GaAl₃O₆ (P1̄); r2SCAN; lattice thermal conductivity in its best direction at 300 K by the Boltzmann equation in r2SCAN 25.22 W/(m K)
BiTaO₄ (bismuth orthotantalate) (Pnna); r2SCAN+rVV10; lattice thermal conductivity in its best direction at 300 K by the Boltzmann equation in r2SCAN 4.03 W/(m K)
Cu2CdGeTeS3 (Cm); r2SCAN+rVV10; lattice thermal conductivity in its best direction at 300 K by the Boltzmann equation in r2SCAN 3.93 W/(m K)
CsGaS₂-mC16; r2SCAN; lattice thermal conductivity in its best direction at 300 K by the Boltzmann equation in r2SCAN 3.55 W/(m K); rise in the lattice thermal conductivity in r2SCAN at 300 K with one isotope of each element 3.95 %